We ran GGA-PBEsol on FeB-type titanium monoboride(001) (4.5 Å film) and found that its mean distance to the closest neighbouring atom is 1.959 Å, its height difference between the highest and lowest nuclei in the film is 3.309 Å and its minimum interatomic distance is 1.748 Å.
We ran GGA-PBEsol on hafnium orthosilicate (space group P2_1/c) and found that its mean Si–neighbor distance (6 nearest neighbors) is 1.829 Å.